DFT results

formula  symmetry  method  remark  mixing energy relative to K3TeH and Cs3TeH in the Pm-3m structure [meV atom⁻¹]
Cs2HKTe  P4/mmm  PBE0  doubtful: it includes the strain energy of another functional's geometry  29.01